Simulation summary

According to DFT-r2SCAN, the hafnium rhodium phosphide Hf₄Rh₁₂P [Im-3m, No. 229] has a states at the Fermi level per eV per atom of its element (Hf 5d) of 0.30, a states at the Fermi level per eV per atom of its element (Rh 4d) of 0.84 and a states at the Fermi level per eV per atom of its element (P 3p) of 0.072.
According to DFT-r2SCAN, Tb5O4(SeO3)2Cl3 [C2/m] (remark: 4f levels left out) has an energy above hull of 1 meV/atom and a density of 6.21 g/cm³.
At the r²SCAN+rVV10 level, Cu₂ZnGeTe₄ [I-4, No. 82] shows an elastic constant (C11) of 80.3 GPa, an elastic constant (C12) of 45.7 GPa, an elastic constant (C13) of 45.6 GPa, an elastic constant (C33) of 79.2 GPa, an elastic constant (C44) of 36.4 GPa and an elastic constant (C66) of 36.6 GPa.
According to DFT-r2SCAN, DyTm5N6 [C2/m] has an electron effective mass of 0.20 m_e.
At the r²SCAN+rVV10 level, C₂₀H₃₀N₄O₁₀ [P-1, No. 2] shows a volume of 8.4 Å³/atom.
At the DFT-r2SCAN level, the zirconium nickel silicide Zr₂NiSi [Amm2, No. 38] shows a states at the Fermi level of 1.00 per eV per atom.
According to r²SCAN shifted to the HSE06 gap, the indium gallium oxide In₃Ga₅O₁₂ [Ia-3d, No. 230] has an onset of direct absorption at 10 per μm of 4.36 eV, a direct absorption at 589 nm of 0.00 per μm and an efficiency of an ideal solar cell 0.5 μm thick by direct absorption of 0.4 %.
At the DFT-r2SCAN level, Sb₆O₇(SO₄)₂ [Ccc2, No. 37] shows an elastic constant (C11) of 61.4 GPa, an elastic constant (C12) of 33.5 GPa, an elastic constant (C13) of 25.7 GPa, an elastic constant (C22) of 63.5 GPa, an elastic constant (C23) of 26.3 GPa and an elastic constant (C33) of 77.0 GPa.